{"formula": "YVO4", "sg": "P4/nbm", "xc": "DFT (PBEsol)", "energy relative to the I41/amd structure [meV/atom]": 74.58}
{"formula": "AuCu", "sg": "R-3m", "xc": "MACE-MPA-0 (machine-learned potential)", "energy relative to the I41/amd structure [meV/atom]": 53.54}
{"formula": "LaVO4", "sg": "I41/a", "case": "initially I41/a", "xc": "BEEF-vdW", "energy relative to the I41/amd structure [meV/atom]": 37.54}
{"formula": "LuVO4", "sg": "Cmcm", "xc": "PBEsol+U", "remark": "doubtful: it includes the strain energy of another functional's geometry", "energy relative to the I41/amd structure [meV/atom]": 79.20}